Relaxed structures from a DFT study of these cases:
- C on O's site with added H near the interface of amorphous Al2O3 on amorphous InGaZnO4
- C on O's site near the interface of amorphous Al2O3 on amorphous InGaZnO4

They can include metastable forms and reference structures, such as a clean host or a free molecule. Learned potentials proposed many of the starting structures, and made any amorphous part.

A periodic cell (Al52CGa20HIn20O157Zn20, charge +5), relaxed in HSE06:
271
Lattice="11 0 0 0 11 0 0 0 25.6374" pbc="T T T"
O 0.228 9.859 0.228
Ga 8.276 3.726 0.267
O 7.521 9.427 0.257
In 2.57 3.909 0.444
Zn 6.861 0.202 0.643
Zn 3.489 0.539 0.674
O 5.634 7.18 0.672
Ga 5.655 5.29 1.044
In 10.891 6.091 1.012
In 9.367 9.041 1.017
O 8.962 5.269 1.134
In 3.534 7.464 1.111
O 5.773 3.222 1.154
O 1.354 7.646 1.183
O 3.794 5.336 1.384
O 9.07 2.645 1.575
Zn 10.969 2.825 1.55
O 0.38 0.907 1.708
O 3.258 9.905 1.748
O 3.007 2.17 1.751
Zn 1.399 9.603 1.804
O 0.965 4.417 2.072
O 5.791 0.291 2.389
Ga 5.684 2.118 2.538
O 9.687 7.486 2.506
O 8.765 10.528 2.476
O 6.375 5.594 2.849
Zn 8.41 5.879 2.916
Ga 10.325 0.273 3.042
O 4.217 7.714 3.135
Zn 8.77 2.892 3.418
Ga 2.795 2.033 3.544
O 0.362 9.672 3.494
In 4.222 9.902 3.559
Ga 1.635 4.849 3.681
O 7.064 2.181 3.791
O 4.546 2.726 3.915
Zn 4.989 4.718 3.918
O 1.036 6.551 4.041
Ga 10.731 7.891 3.956
In 7.345 10.926 4.052
In 6.008 7.374 4.253
O 10.06 1.475 4.408
O 9.365 4.449 4.413
Zn 2.871 7.154 4.404
O 2.901 0.475 4.539
O 1.612 3.133 4.534
O 5.983 9.426 4.488
O 3.234 5.197 4.628
O 7.938 6.935 4.885
Zn 1.46 10.051 5.042
O 2.976 8.886 5.239
Ga 5.851 2.499 5.401
Zn 10.735 3.362 5.405
O 6.186 4.332 5.527
O 8.677 10.098 5.513
O 10.662 8.107 5.762
O 6.613 0.918 5.853
In 8.155 5.108 5.959
O 5.176 6.958 6.164
In 9.795 0.586 6.384
In 2.733 3.943 6.404
In 8.654 8.267 6.507
Zn 3.03 0.796 6.56
O 4.359 2.471 6.605
O 0.752 4.606 6.738
O 0.782 10.78 6.699
Zn 0.32 6.512 6.771
O 9.843 2.602 7.016
In 3.866 8.261 7.032
Zn 5.569 5.372 7.311
O 9.331 6.373 7.313
O 4.262 10.409 7.497
In 6.485 10.774 7.498
O 1.729 7.757 7.666
O 2.255 2.246 7.828
O 3.709 5.107 7.806
O 7.375 4.473 7.867
O 7.07 8.811 7.864
Ga 0.836 9.387 7.902
O 8.485 0.479 8.092
Ga 4.272 2.253 8.501
In 8.107 2.575 8.47
In 0.368 3.236 8.516
O 6.091 1.655 8.634
O 10.136 9.214 8.649
Zn 8.722 5.526 8.949
O 4.172 8.234 9.158
O 1.966 9.857 9.36
Ga 3.949 10.097 9.405
O 5.644 6.022 9.47
O 10.955 1.428 9.609
O 9.524 3.867 9.576
Ga 3.404 4.975 9.594
Zn 2.151 7.755 9.663
In 6.339 8.034 9.672
O 3.726 0.919 9.782
O 1.609 4.424 9.761
H 6.194 5.33 9.843
In 9.501 0.041 9.893
Zn 1.683 0.75 9.897
O 4.282 3.394 10.022
Ga 9.905 8.107 10.125
O 8.336 7.09 10.152
O 5.76 10.063 10.295
O 0.398 7.147 10.415
Zn 6.333 0.966 10.46
O 8.149 1.564 10.553
O 3.059 6.324 10.9
O 9.712 9.521 11.331
Ga 3.701 2.192 11.363
In 0.9 5.436 11.405
O 2.042 1.568 11.648
In 9.328 2.928 11.568
Ga 4.143 7.48 11.895
O 3.469 9.279 11.853
Zn 7.889 6.417 11.987
O 5.978 7.653 12.017
O 5.211 1.27 12.113
O 10.862 3.987 12.342
O 8.082 4.576 12.286
Zn 5.11 10.273 12.284
O 3.819 3.744 12.682
O 10.111 1.286 12.84
Ga 0.957 1.295 13.077
Ga 9.863 9.052 13.136
C 5.005 3.845 13.212
O 8.392 7.853 13.201
Ga 2.297 9.144 13.337
O 0.589 8.242 13.374
O 5.399 4.976 13.524
O 3.349 7.304 13.529
Ga 5.91 2.135 13.643
O 1.157 5.582 13.646
Zn 3.155 5.383 13.719
Ga 6.692 8.3 13.764
O 7.679 2.445 13.889
O 6.222 10.094 13.901
O 1.556 10.768 13.891
Al 8.085 4.198 13.998
Al 0.249 4.072 14.133
O 1.222 2.633 14.249
O 9.561 9.991 14.65
Al 0.705 7.009 14.674
In 9.271 1.107 14.803
O 9.611 3.956 14.804
O 7.524 5.608 14.92
O 3.153 9.248 15.039
O 5.256 1.43 15.231
O 5.733 7.569 15.199
O 4.042 5.765 15.529
O 10.203 7.218 15.53
Al 3.66 7.572 15.473
Al 6.138 10.894 15.544
Al 5.822 5.694 15.659
Al 2.011 10.456 15.68
O 1.968 6.853 15.827
O 3.099 3.478 15.856
O 0.732 4.33 16.046
O 7.743 0.363 16.111
Al 1.448 2.558 16.065
Al 8.639 6.501 16.055
Al 9.871 8.974 16.135
O 2.299 1.045 16.273
O 10.569 1.939 16.302
Al 2.449 5.1 16.274
O 8.189 8.249 16.311
O 0.548 9.628 16.33
Al 4.588 2.727 16.378
O 5.845 4.026 16.444
Al 9.839 3.583 16.673
O 5.531 9.729 16.7
Al 6.518 8.194 16.912
O 8.934 5.129 17.139
O 8.104 2.801 17.186
O 6.664 6.335 17.258
O 3.961 7.713 17.345
Al 7.271 4.325 17.517
O 2.765 10.182 17.623
Al 7.87 1.142 17.722
O 4.335 1.955 17.902
Al 4.244 9.359 17.873
O 1.531 2.597 18.037
O 2.511 5.245 17.993
Al 2.65 1.078 18.136
Al 1.017 9.584 18.055
Al 2.744 6.926 18.424
O 10.156 9.085 18.407
O 10.318 3.496 18.477
O 6.479 0.506 18.609
O 9.338 0.782 18.645
O 1.365 7.97 18.598
Al 10.895 1.785 18.681
Al 1.129 4.306 18.717
O 6.685 8.46 18.672
O 0.891 0.202 18.796
O 0.078 5.742 18.859
Al 7.168 6.743 19.118
O 7.417 4.741 19.241
Al 9.416 5.049 19.188
Al 10.67 7.43 19.249
O 8.909 6.838 19.262
Al 5.139 1.507 19.461
O 4.549 9.358 19.643
Al 9.471 10.278 19.581
O 3.367 0.892 19.845
Al 6.376 9.945 19.795
O 3.451 6.754 20.014
O 5.936 6.377 20.346
O 0.447 1.891 20.432
O 5.983 2.804 20.446
O 1.841 4.235 20.39
O 8.001 10.147 20.464
Al 0.967 0.169 20.702
Al 6.127 4.615 20.789
Al 4.842 7.756 20.786
O 2.081 9.76 20.839
O 5.587 0.356 20.867
O 9.723 4.718 20.907
Al 3.761 10.491 20.936
O 0.085 7.472 20.974
O 10.444 10.323 21.013
Al 2.926 5.468 21.101
O 6.2 8.787 21.442
Al 1.264 2.97 21.495
O 4.356 4.56 21.656
Al 6.59 1.667 21.809
Al 0.016 5.781 21.786
Al 1.654 8.159 21.757
O 3.595 8.233 22.04
Al 7.592 9.623 22.11
O 8.251 2.337 22.246
O 1.777 6.271 22.168
O 7.167 4.837 22.297
Al 8.865 4.185 22.377
O 0.962 0.451 22.512
O 2.648 2.438 22.523
O 0.337 3.932 22.604
O 3.858 10.942 22.737
Al 10.586 10.209 22.826
Al 4.118 3.333 22.906
O 6.995 0.101 23.008
O 9.049 9.063 22.963
O 5.581 2.361 23.128
O 9.746 5.919 23.066
Al 2.436 0.815 23.293
O 0.755 8.843 23.26
O 5.02 6.459 23.649
Al 6.564 5.747 23.699
Al 9.247 7.445 23.724
Al 4.114 7.915 23.667
Al 5.336 10.837 23.72
Al 8.655 1.676 23.855
O 9.97 0.499 24.17
O 9.288 3.513 24.223
O 7.564 7.15 24.205
Al 0.075 3.868 24.298
O 5.332 9.136 24.254
O 4.041 3.452 24.68
O 2.809 8.053 24.831
O 2.117 0.468 24.953
Al 5.69 2.617 25.007
Al 1.02 8.377 24.989
O 6.678 4.609 25.11
O 5.156 0.791 25.241
O 7.465 1.935 25.179
O 0.984 5.087 25.161
O 10.248 7.63 25.198
Al 6.504 8.189 25.186
O 0.596 2.524 25.311
Al 0.404 0.689 25.452

A periodic cell (Al52CGa20HIn20O157Zn20, charge +4, net moment 1 μB), relaxed in HSE06:
271
Lattice="11 0 0 0 11 0 0 0 25.6374" pbc="T T T"
O 7.555 9.451 0.234
O 0.243 9.894 0.237
Ga 8.307 3.723 0.293
In 2.597 3.934 0.511
Zn 6.936 0.226 0.663
Zn 3.544 0.529 0.676
O 5.672 7.19 0.662
In 9.384 9.051 1.037
Ga 5.695 5.305 1.055
O 8.997 5.289 1.065
In 10.952 6.112 1.143
In 3.565 7.481 1.091
O 5.849 3.225 1.162
O 1.387 7.694 1.151
O 3.846 5.362 1.363
O 9.087 2.65 1.614
Zn 10.994 2.883 1.607
O 0.409 0.95 1.735
O 3.074 2.176 1.68
O 3.287 9.881 1.714
Zn 1.418 9.626 1.817
O 0.916 4.461 2.216
O 5.826 0.279 2.381
O 8.751 10.581 2.45
Ga 5.774 2.109 2.534
O 9.606 7.513 2.526
O 6.383 5.592 2.862
Zn 8.421 5.784 2.877
Ga 10.315 0.312 3.03
O 4.268 7.708 3.106
Ga 2.851 2.023 3.462
Zn 8.849 2.889 3.494
O 0.321 9.709 3.463
In 4.212 9.881 3.553
O 7.128 2.126 3.816
O 1.019 6.701 3.784
O 4.604 2.708 3.865
Zn 4.949 4.714 3.901
Ga 1.31 4.862 3.994
Ga 10.673 7.95 3.958
In 7.324 10.888 4.07
O 9.319 4.573 4.25
Zn 2.844 7.116 4.263
In 5.996 7.349 4.3
O 2.904 0.438 4.434
O 1.661 3.004 4.411
O 10.085 1.46 4.463
O 5.943 9.415 4.535
O 3.195 5.187 4.609
Zn 1.46 10.073 4.989
O 7.856 6.943 5.064
O 2.915 8.842 5.147
Ga 5.873 2.476 5.369
O 8.66 9.998 5.445
O 6.183 4.307 5.532
Zn 0.182 2.888 5.708
O 10.629 8.129 5.766
O 6.671 0.936 5.934
In 8.282 5.059 5.928
O 0.858 4.853 5.954
O 5.008 6.857 6.144
In 9.724 0.461 6.355
In 2.804 4.024 6.355
Zn 2.892 0.891 6.478
O 4.272 2.381 6.479
In 8.641 8.223 6.596
Zn 0.298 6.527 6.709
O 0.72 10.701 6.664
In 3.798 8.294 6.939
O 9.93 2.433 7.149
O 1.691 2.405 7.183
Zn 5.723 5.395 7.266
O 4.149 10.491 7.284
O 9.412 6.312 7.361
O 1.727 7.662 7.642
In 6.393 10.789 7.58
O 7.531 4.374 7.784
Ga 0.796 9.276 7.829
O 7.046 8.83 7.87
O 8.468 0.369 8.083
O 4.059 4.378 8.13
Ga 4.536 2.537 8.324
In 8.2 2.514 8.466
O 10.129 9.017 8.633
O 6.181 1.83 8.65
In 0.406 2.673 8.828
Zn 8.7 5.443 8.985
O 4.086 8.365 9.024
Ga 3.767 10.337 9.117
O 5.835 6.135 9.171
O 1.926 9.841 9.234
O 3.488 1.364 9.346
O 9.635 3.722 9.631
In 6.155 8.13 9.615
Zn 2.277 7.671 9.702
Ga 4.427 5.204 9.837
O 5.558 10.341 9.846
In 9.419 10.814 9.837
O 0.068 0.997 10.036
O 1.765 3.778 10.055
Ga 10.007 7.856 10.12
O 8.383 6.974 10.2
O 0.51 6.852 10.365
Zn 6.245 1.153 10.514
O 8.189 1.441 10.514
Ga 3.02 2.596 10.748
O 4.625 3.535 10.659
O 3.242 6.25 10.822
Zn 1.53 10.906 10.813
O 9.872 9.358 11.284
In 0.96 5.13 11.463
In 9.267 2.813 11.618
O 2.911 9.641 11.705
O 2.329 1.355 11.833
Zn 4.745 10.249 11.929
Zn 7.707 6.268 11.962
O 5.648 8.467 12.022
O 5.767 5.815 12.112
O 5.453 1.012 12.238
Ga 4.399 7.005 12.152
O 0.083 3.367 12.338
O 8.436 4.543 12.436
Zn 5.243 4.024 12.505
O 8.245 7.818 13.129
Ga 9.808 8.844 13.064
O 3.297 3.723 13.159
Ga 2.288 9.055 13.345
O 8.413 1.64 13.428
O 0.552 8.195 13.369
Ga 1.807 1.387 13.536
O 0.493 5.481 13.484
O 3.291 7.416 13.469
Ga 6.556 1.392 13.658
Ga 6.643 8.521 13.733
O 6.386 3.293 13.819
H 4.057 1.97 13.912
O 1.522 10.68 14.016
C 3.408 2.835 14.109
Al 0.037 3.848 14.102
Al 7.926 4.129 14.056
O 6.584 10.295 14.182
O 0.372 2.031 14.456
Al 0.632 6.854 14.526
O 9.613 9.872 14.553
In 9.544 0.891 14.983
O 9.427 3.743 14.994
O 7.476 5.597 14.971
O 3.148 9.197 15.114
O 5.791 7.638 15.209
Al 3.65 7.481 15.33
O 5.681 1.352 15.433
O 3.504 3.261 15.394
O 4.167 5.725 15.394
O 10.202 7.145 15.516
O 1.961 6.703 15.606
O 1.059 4.065 15.665
Al 5.848 5.76 15.782
Al 2.007 10.352 15.778
Al 2.59 5.032 15.94
Al 6.411 10.824 15.857
Al 9.886 8.887 16.022
Al 8.64 6.458 16.057
O 2.214 1.05 16.234
Al 1.076 2.358 16.225
O 8.05 0.222 16.408
Al 4.921 2.636 16.375
O 8.249 8.209 16.397
O 0.454 9.659 16.433
O 10.408 1.865 16.723
O 5.817 4.12 16.66
O 5.569 9.678 16.84
Al 9.514 3.451 16.851
Al 6.566 8.177 16.986
O 8.876 5.111 17.209
O 3.917 7.65 17.278
O 7.926 2.788 17.412
O 6.668 6.361 17.364
O 2.737 10.198 17.616
Al 7.2 4.408 17.699
O 2.506 5.147 17.73
Al 7.922 1.114 17.938
O 4.321 1.972 17.87
Al 4.178 9.279 17.854
O 1.519 2.605 18.033
Al 2.656 1.086 18.142
Al 0.966 9.586 18.159
Al 2.726 6.817 18.312
O 10.299 3.529 18.535
O 1.399 7.936 18.545
O 6.449 0.485 18.637
Al 1.196 4.317 18.686
O 10.229 9.101 18.664
O 0.907 0.242 18.844
Al 10.864 1.798 18.784
O 6.76 8.46 18.755
O 9.323 0.838 18.938
O 0.146 5.743 18.878
Al 7.229 6.782 19.241
Al 9.479 5.064 19.279
O 8.974 6.828 19.347
Al 10.729 7.434 19.311
O 7.462 4.787 19.39
Al 5.126 1.512 19.47
O 4.53 9.331 19.627
Al 9.472 10.271 19.745
O 3.379 0.897 19.831
Al 6.36 9.928 19.838
O 3.456 6.691 19.919
O 1.921 4.231 20.347
O 5.992 2.801 20.446
O 5.936 6.387 20.394
O 0.489 1.927 20.495
O 7.972 10.146 20.544
Al 0.971 0.195 20.776
Al 6.133 4.621 20.843
Al 4.818 7.753 20.751
O 2.078 9.773 20.846
O 5.562 0.353 20.879
Al 3.768 10.494 20.944
O 9.798 4.701 20.98
O 0.132 7.458 21.026
Al 2.965 5.479 21.094
O 10.45 10.371 21.142
Al 1.337 3.015 21.518
O 6.167 8.788 21.462
O 4.381 4.564 21.669
Al 6.597 1.655 21.831
Al 1.669 8.171 21.798
Al 0.074 5.779 21.872
O 3.592 8.21 22.013
O 1.839 6.273 22.183
Al 7.569 9.6 22.176
O 8.258 2.341 22.255
O 7.189 4.852 22.325
Al 8.869 4.194 22.418
O 2.71 2.437 22.519
O 1.002 0.463 22.572
O 0.483 3.999 22.66
O 3.867 10.927 22.755
Al 4.146 3.36 22.945
Al 10.602 10.229 22.921
O 6.979 0.101 23.016
O 9.049 9.064 23.014
O 5.608 2.387 23.138
O 9.782 5.927 23.117
Al 2.476 0.838 23.331
O 0.769 8.846 23.293
O 5.025 6.443 23.633
Al 4.136 7.906 23.649
Al 6.575 5.758 23.726
Al 5.344 10.831 23.744
Al 9.271 7.449 23.782
Al 8.703 1.712 23.866
O 9.99 0.521 24.2
O 9.332 3.521 24.201
O 7.573 7.16 24.208
O 5.354 9.125 24.244
Al 0.117 3.915 24.343
O 4.064 3.462 24.708
O 2.836 8.059 24.805
O 2.146 0.499 24.984
Al 5.722 2.634 25.022
Al 1.041 8.382 25.023
O 6.701 4.612 25.111
O 5.2 0.799 25.245
O 7.508 1.953 25.18
O 1.02 5.109 25.246
O 10.272 7.641 25.242
Al 6.534 8.209 25.197
O 0.598 2.553 25.343
Al 0.435 0.728 25.497

A periodic cell (Al52CGa20HIn20O157Zn20, charge +4, net moment 1 μB), relaxed in HSE06:
271
Lattice="11 0 0 0 11 0 0 0 25.6374" pbc="T T T"
O 0.225 9.904 0.248
Ga 8.29 3.727 0.282
O 7.541 9.459 0.251
In 2.586 3.948 0.495
O 5.641 7.194 0.612
Zn 6.894 0.229 0.664
Zn 3.521 0.542 0.669
Ga 5.686 5.319 1.034
O 8.967 5.305 1.047
In 9.375 9.061 1.035
In 10.928 6.126 1.111
In 3.55 7.493 1.096
O 1.376 7.704 1.143
O 5.844 3.248 1.165
O 3.836 5.371 1.363
O 9.088 2.663 1.603
Zn 10.993 2.903 1.612
O 0.405 0.966 1.739
O 3.076 2.194 1.678
O 3.275 9.905 1.726
Zn 1.409 9.63 1.819
O 0.895 4.504 2.2
O 5.809 0.3 2.391
Ga 5.755 2.133 2.542
O 9.614 7.523 2.521
O 8.758 10.571 2.484
O 6.377 5.627 2.838
Zn 8.417 5.794 2.866
Ga 10.321 0.321 3.036
O 4.273 7.74 3.105
Ga 2.84 2.032 3.462
Zn 8.828 2.902 3.477
O 0.337 9.729 3.483
In 4.228 9.916 3.552
O 7.115 2.155 3.806
O 1.039 6.749 3.808
O 4.582 2.727 3.886
Zn 4.934 4.745 3.867
Ga 1.321 4.905 3.968
Ga 10.677 7.974 3.955
In 7.334 10.934 4.08
O 9.308 4.581 4.237
Zn 2.863 7.157 4.296
In 6.011 7.378 4.282
O 1.643 3.042 4.361
O 2.923 0.47 4.469
O 10.075 1.455 4.469
O 5.96 9.445 4.543
O 3.192 5.22 4.597
Zn 1.487 10.111 4.997
O 7.867 6.961 5.051
O 2.949 8.883 5.178
Ga 5.818 2.516 5.398
O 6.159 4.338 5.488
O 8.611 10.062 5.547
Zn 0.127 2.92 5.61
O 10.606 8.165 5.767
O 6.641 0.981 5.902
O 0.83 4.874 5.927
In 8.253 5.053 5.91
O 5.068 6.917 6.153
In 2.778 4.039 6.335
In 9.749 0.506 6.414
Zn 2.908 0.908 6.554
O 4.257 2.404 6.589
In 8.617 8.238 6.599
Zn 0.263 6.543 6.659
O 0.755 10.723 6.693
O 9.809 2.55 7.049
In 3.858 8.333 6.959
O 1.622 2.426 7.107
Zn 5.688 5.404 7.246
O 9.375 6.322 7.352
O 4.215 10.461 7.394
In 6.422 10.802 7.508
O 1.734 7.673 7.599
O 7.443 4.382 7.754
Ga 0.804 9.281 7.826
O 7.043 8.864 7.937
O 3.989 4.562 7.999
O 8.447 0.411 8.116
In 8.099 2.521 8.469
Ga 4.456 2.572 8.478
O 6.101 1.71 8.648
O 10.149 9.069 8.647
In 0.289 2.913 8.664
Zn 8.593 5.473 8.959
O 4.131 8.312 9.078
O 5.893 6.08 9.3
O 1.965 9.744 9.305
Ga 3.872 10.274 9.258
O 3.361 1.218 9.39
O 9.505 3.775 9.582
Zn 2.243 7.628 9.569
O 10.868 1.165 9.707
In 6.226 8.088 9.686
Ga 4.386 5.186 9.76
In 9.316 10.872 9.929
O 1.714 3.752 9.951
Zn 1.501 0.363 10.148
Ga 10.065 7.914 10.11
O 4.528 3.405 10.232
O 8.431 7.037 10.171
O 5.528 10.247 10.235
O 0.559 6.907 10.387
Zn 6.16 1.2 10.565
O 8.089 1.491 10.592
O 3.245 6.253 10.818
Ga 2.955 2.619 10.898
O 9.824 9.374 11.304
In 1.178 5.181 11.417
In 9.289 2.878 11.576
O 2.05 1.234 11.737
Zn 7.96 6.374 11.937
Ga 4.08 7.51 11.957
O 5.907 7.779 11.963
O 3.347 9.255 11.959
O 5.163 1.317 12.197
O 10.89 3.864 12.318
O 5.581 4.863 12.291
Zn 4.921 10.413 12.3
O 8.199 4.567 12.352
O 2.812 3.773 12.473
O 10.031 1.243 12.89
Ga 0.861 1.197 13.123
H 2.314 3.224 13.134
Ga 9.814 8.957 13.107
C 5.22 4.198 13.198
O 8.308 7.817 13.21
O 0.554 8.18 13.399
Ga 2.181 9.156 13.393
Ga 5.801 2.222 13.623
O 3.401 7.113 13.575
O 1.127 5.512 13.677
Ga 6.602 8.323 13.727
Zn 3.371 5.163 13.776
O 7.601 2.445 13.943
O 6.114 10.095 13.92
Al 8.08 4.157 14.035
O 1.417 10.717 14.024
Al 0.211 4.034 14.101
O 1.239 2.597 14.228
O 9.526 9.95 14.589
Al 0.693 6.907 14.66
In 9.185 1.076 14.824
O 9.602 3.941 14.827
O 7.39 5.523 14.946
O 3.07 9.173 15.057
O 5.732 7.579 15.24
O 5.23 1.504 15.257
O 10.158 7.139 15.478
Al 3.643 7.51 15.462
Al 6.065 10.923 15.531
O 4.082 5.712 15.589
O 1.953 6.792 15.836
Al 1.956 10.389 15.779
O 3.074 3.454 15.852
Al 5.815 5.724 15.886
Al 9.858 8.908 16.001
O 7.696 0.302 16.126
Al 1.421 2.511 16.081
O 0.703 4.268 16.084
Al 8.579 6.458 16.064
O 2.27 1.003 16.311
O 10.558 1.904 16.269
Al 2.405 5.067 16.286
O 8.215 8.235 16.332
Al 4.564 2.736 16.443
O 0.461 9.576 16.415
O 5.811 4.039 16.637
Al 9.864 3.561 16.678
O 5.485 9.755 16.719
Al 6.542 8.267 16.925
O 8.898 5.081 17.133
O 8.119 2.718 17.18
O 6.705 6.407 17.315
O 3.954 7.678 17.353
Al 7.312 4.205 17.596
O 2.707 10.122 17.638
Al 7.862 1.074 17.743
O 4.289 1.922 17.944
Al 4.208 9.33 17.887
O 2.507 5.21 18.007
O 1.508 2.574 18.063
Al 2.611 1.041 18.178
Al 0.952 9.536 18.15
Al 2.753 6.889 18.447
O 10.291 3.467 18.499
O 6.461 0.494 18.639
O 1.369 7.913 18.629
O 10.194 9.056 18.628
O 9.334 0.75 18.673
Al 10.879 1.769 18.735
Al 1.127 4.282 18.748
O 6.729 8.505 18.687
O 0.885 0.199 18.835
O 0.067 5.706 18.889
Al 7.188 6.777 19.13
O 7.453 4.686 19.285
Al 9.417 5.015 19.256
O 8.915 6.797 19.314
Al 10.673 7.397 19.32
Al 5.107 1.473 19.5
O 4.545 9.329 19.649
Al 9.465 10.28 19.672
Al 6.368 9.946 19.83
O 3.342 0.832 19.882
O 3.471 6.731 20.036
O 5.95 6.36 20.323
O 1.852 4.236 20.417
O 0.449 1.907 20.471
O 5.973 2.78 20.454
O 7.981 10.182 20.519
Al 0.966 0.181 20.748
Al 6.136 4.598 20.794
Al 4.86 7.734 20.803
O 2.028 9.734 20.841
O 5.569 0.331 20.898
O 9.759 4.68 20.965
O 0.086 7.431 21.038
Al 3.732 10.409 20.986
Al 2.944 5.459 21.132
O 10.422 10.389 21.099
O 6.223 8.759 21.446
Al 1.284 2.975 21.536
O 4.375 4.544 21.658
Al 6.595 1.649 21.822
Al 1.639 8.161 21.792
Al 0.053 5.753 21.859
O 3.613 8.322 22.017
O 1.827 6.292 22.206
Al 7.593 9.616 22.152
O 8.247 2.341 22.253
O 7.169 4.848 22.296
Al 8.849 4.186 22.413
O 0.989 0.469 22.544
O 2.678 2.44 22.534
O 0.431 3.98 22.663
O 3.855 10.941 22.77
Al 4.138 3.337 22.93
Al 10.59 10.238 22.887
O 7.003 0.107 23.023
O 9.055 9.068 23
O 5.59 2.351 23.14
O 9.762 5.913 23.112
Al 2.454 0.836 23.328
O 0.758 8.861 23.286
O 5.024 6.5 23.53
Al 4.133 7.961 23.648
Al 6.556 5.774 23.687
Al 5.348 10.872 23.736
Al 9.265 7.448 23.762
Al 8.674 1.697 23.863
O 9.982 0.525 24.189
O 9.305 3.517 24.209
O 7.565 7.167 24.194
O 5.359 9.163 24.243
Al 0.085 3.916 24.347
O 4.058 3.478 24.695
O 2.832 8.082 24.806
O 2.119 0.499 24.98
Al 5.711 2.652 25.022
Al 1.032 8.4 25.015
O 6.667 4.62 25.078
O 7.488 1.958 25.186
O 1.006 5.115 25.229
O 10.261 7.652 25.227
Al 6.532 8.226 25.18
O 5.185 0.816 25.255
O 0.586 2.561 25.348
Al 0.414 0.736 25.497
